DFT results

According to r²SCAN+SOC, RhPdBi4 [P4/mmm] has a DOS within ~0.2 eV of EF of 0.463 states/eV per atom.
At the GGA-PBEsol level, a (100) slab of Ag3PSe4 [Pmn21, #31] (t_film = 15.7 Å) shows a surface formation energy of 0.29 J/m².
According to WC, a (11-20) slab of ordered Mg1.5Zn1.5La [R3m, #160] (t_film = 12.5 Å) (remark: doubtful: it includes the strain energy of another functional's geometry) has a surface formation energy of 1.17 J/m².
According to r2SCAN meta-GGA, an ultrathin sheet of ReZrSe4 [C2/m, #12] (1L nanosheet) (remark: doubtful: it includes the strain energy of another functional's geometry) has an enthalpy of formation of -0.82 eV/atom.
According to DFT-LDA, H incorporated on the F sublattice in GaTlK2F6 [R-3, #148] (sublattice concentration 1/18) (remark: doubtful: it includes the strain energy of another functional's geometry) has a substitution energy of 4.10 eV.
According to HISS, the (010) surface of Pb5CdS6 [C2/m] (12.3 Å film) has a theoretical bandgap energy of 2.13 eV.
According to rev-vdW-DF2, Te incorporated on the Se sublattice (site 1 of 2) in Pd3Se4 [R-3m, #166] (sublattice concentration 1/16) has a DOS within ~0.4 eV of EF of 0.406 states/eV per atom.
At the HISS level, a sheet of Zr2TaSnSe8 [Pm] (1 layer) shows a work function φ of 5.53 eV.